Simulation summary

1. ordered Sn$_{0.875}$Ge$_{0.125}$O$_2$ [Immm], Al-for-Ge substitution, in the growth that favours it most: r²SCAN with HSE06 band edges (remark: further charges may be stable) formation energy E$_f$ of the defect with charge 0 for a Fermi level at the top of the valence band 1.79 eV, formation energy E$_f$ of the defect with charge -1 for a Fermi level at the top of the valence band 2.71 eV
2. LiAlB2O5 [C2/c], at 300 K: r²SCAN frequency below which phonons contribute 90% of κ$_L$ 215 1/cm
3. Ni$_5$Si [Cm]: r²SCAN + spin-orbit coupling magnetic anisotropy constant K 0.13 MJ/m³, magnetic anisotropy energy (MAE) 0.025 meV per magnetic atom
4. VSn$_3$Br$_8$ [R$\bar{3}$m]: r²SCAN + spin-orbit coupling m$_L$(V) with the spin axis along [0.35 0.69 1] -0.009 Bohr magnetons, m$_L$(V) with the spin axis along [0.50 1 −0.10] -0.009 Bohr magnetons